DFT results

MnV4S8 in No. 216 by r2SCAN → computed smallest valence-to-conduction band separation at the same k-point 0.46 eV
Li2NiSn(PO4)2 in No. 11 by r2SCAN+U → computed smallest valence-to-conduction band separation at the same k-point 3.00 eV, computed band gap including spin-orbit coupling 2.93 eV